Computed values

| Compound | Space group | Case | Method | Substitution energy [eV] |
|---|---|---|---|---|
| Ga3Se2S | P3m1 | Te substituting for Se (site 4 of 4), 1 in 12 | r2SCAN+rVV10 | 0.75 |
| Pt3TiCa2Si4 | No. 21 | Cu_Pt (4-fold site), 1/9 substitution | PET-OMat-S (machine-learned potential) | 1.68 |
| Ti4LaCa3O12 | No. 6 | F_O (site 4 of 8), 1/24 substitution | PBEsol | 0.40 |
| Al2In2PSb3 | No. 1 | Si_Sb (site 1 of 3), 1/12 substitution | r2SCAN | 1.37 |